We ran DFT (r2SCAN) on orthorhombic Mo4Cu3 (space group Fmmm) (+3.6% [001] uniaxial strain) and found that its lattice parameter a is 3.275 Å, its b-axis length is 3.948 Å, its lattice constant c is 30.51 Å, its theoretical density is 9.672 g/cm^3, its mean NN distance is 2.565 Å and its min. Mo–1NN distance is 2.565 Å.

When trigonal manganese silicon telluride (space group P-31c) is calculated with DFT (PBEsol) (remark: not the ground state), the formation energy is 0.00 eV atom⁻¹.

We ran MS0 on cubic La2Zr2S7 (space group Fd-3m) and found that its formation energy is -1.96 eV atom⁻¹.

We ran DFT (PBEsol) on rhombohedral PbZnTe2 (space group R-3m) (at a pressure of 0.5 GPa) and found that its density of electronic states g(E) within roughly 0.2 eV on either side of the Fermi level is 0.227 states/eV per atom and its mean Fermi velocity ⟨v_F⟩ is 6.133 10⁵ m/s.

We ran r2SCAN+rVV10 on trigonal AuPd2SnBi (space group P3m1) and found that its formation energy is 0.00 eV atom⁻¹.

When tetragonal Pd6InSb (space group P4/mmm) is calculated with hybrid DFT (HSE06), the theoretical energy band gap is 0.00 eV.

When MgZn5S6 (space group C222) (-2% uniaxial strain along [001]) is calculated with DFT (r2SCAN), the hole eff. mass (directional harmonic avg.) is 0.506 m₀, the median optical transition energy is 6.921 eV, the strain energy is 1.466 meV per atom and the uniaxial stress (tension positive) is -1.087 GPa.

When KTcCl6 (space group R-3m) is calculated with DFT (r2SCAN), the V/N is 26.0 Å³ per atom.

We ran PET-OMAD-S (machine-learned potential) on Ta5Rh (space group Cmmm) and found that its softest optical mode frequency at q = 0 (negative if unstable) is 89.52 1/cm.

When orthorhombic Ga2S2Te (space group Immm) is calculated with DFT (r2SCAN), the density of electronic states g(E) within roughly 0.2 eV on either side of the Fermi level is 0.204 states/eV per atom.

We ran DFT (PBEsol) on Zn2HgS2Te (space group Imm2) and found that its theoretical density is 6.111 g/cm^3, its mean NN distance is 2.413 Å, its lattice parameter a is 4.024 Å, its b-axis length is 12.34 Å, its lattice constant c is 5.726 Å and its mean Zn-site bond distance (CN = 4) is 2.420 Å.

We ran r2SCAN+D3(BJ)-ATM on alpha-YDS and found that its theoretical minimum direct band gap is 5.602 eV.

When rhombohedral MgHg3S2Se2 (space group R3m) is calculated with M08-HX, the theoretical energy band gap is 2.83 eV.

We ran PET-OMat-S (machine-learned potential) on tetragonal Fe4PtPd3 (space group P4/mmm) and found that its formation energy is -0.11 eV atom⁻¹.

When BiSe2 (space group R-3m) is calculated with rVV10, the density of electronic states g(E) within roughly 0.2 eV on either side of the Fermi level is 0.987 states/eV per atom.

We ran DFT (PBEsol) on wurtzite germanium carbide (space group P6_3mc) (-2.25% equibiaxial strain in (0001), other strain components zero) (remark: without LO-TO splitting) and found that its top zone-centre optical mode is 783 1/cm.

We ran DFT (PBEsol) on monoclinic FeCo3B4 (space group Pm) (-1.5% [010] uniaxial strain) and found that its longest Fe bond length in the first coordination shell is 2.110 Å and its average transverse strain is 0.543 %.

We ran DFT (r2SCAN) on hexagonal RhCu7 (space group P-6m2) (at a pressure of 5 GPa) and found that its density of electronic states g(E) within roughly 0.2 eV on either side of the Fermi level is 0.364 states/eV per atom.

We ran DFT (r2SCAN) on orthorhombic ordered Cd0.5Hg0.5S (space group Pmc2_1) and found that its V/N is 25.7 Å³ per atom.

When trigonal CaK2Se2 (space group P-3m1) is calculated with vdW-DF3-opt1 (remark: doubtful: it includes the strain energy of another functional's geometry), the formation energy is -1.40 eV atom⁻¹.

We ran r2SCANh on monoclinic ordered Hf0.25Zr0.75Se3 (space group Cm) (-1.5% [010] uniaxial strain) and found that its theoretical energy band gap is 1.06 eV.

When tetragonal TaNb6 (space group I4/mmm) (biaxially strained by +2.4% in the (001) plane) is calculated with GFN1-xTB (tight binding), the strain energy is 10.45 meV per atom and the mean biaxial stress (tension positive) is 3.478 GPa.

When tetragonal WRu4 (space group I4/m) is calculated with WC, the theoretical energy band gap is 0.00 eV.

When tetragonal CrCoNi6 (space group I4/mmm) is calculated with DFT (r2SCAN), the density of electronic states g(E) within roughly 0.4 eV on either side of the Fermi level is 1.159 states/eV per atom, the DOS spin polarization near E_F is -54.53 % and the maximum local spin moment is 3.027 Bohr magnetons.